Computed values

Zn_Rh at the Σ3 (111)[1-10] STGB in CsCl-type RhAl (A = 0.61 nm² per solute) was studied in DFT-PBEsol (remark: not checked against measurements; the fracture surfaces are metastable), where its Rice-Wang change in the work of separation per solute atom (negative if embrittling) (solute at its most stable site on either fracture surface) equals -1.23 eV.
the first transition state in the aqueous cleavage of the Si-O bond of Si(CH3)2(OH)-OSi(OH)3 (a cluster model of a low-k organosilicate) by HF with H3PO4 (3 further explicit waters, etchant at 1 mol/L, its parts already together, associative path; at this point: Si-F forms and 3 H transfers) was studied in ωB97M-V/SMD//B3LYP-D4, where its Si-O Wiberg bond order (bond to the leaving group) equals 0.72, its intrinsic atomic orbital charge on the central Si equals 1.69 e, its intrinsic atomic orbital charge on the leaving O equals -1.00 e and its Si-F Wiberg bond order (forming bond) equals 0.15.
Within r2SCAN with semicore states, an O atom (bonded to 2 In and 1 Zn at 1.98 to 2.25 Å) in amorphous In-Zn oxide (In:Zn = 2:1) (defect-free, quenched sample 7) (remark: such values missed their lab check; a learned potential made the glass) is found to have a quadrupole coupling C_Q of ¹⁷O of 3.72 MHz.
Within DFT-r2SCAN, an In atom (neighbours O at 2.13, 2.15, 2.16, 2.17, 2.19 and 2.31 Å; nearest metal Ga at 2.95 Å; 2.83 Å from the defect) at interstitial H (charge +1; as a hydroxyl; nearest metals Ga at 2.5 Å, In at 2.6 Å, Ga at 2.6 Å, Ga at 2.7 Å and In at 2.8 Å) in amorphous indium-gallium oxide (1:1 In:Ga) (remark: not checked against measurements; a learned potential made the glass; includes a lasting rearrangement of the glass; without the cell's charged background, about 0.2 eV higher per unit of positive charge; with the core hole its sign may differ) is found to have an initial-state In 1s binding-energy shift (relative to its element's mean in the defect-free film) of 0.28 eV and an initial-state In 1s binding-energy shift (relative to the same atom without the defect) of 0.54 eV.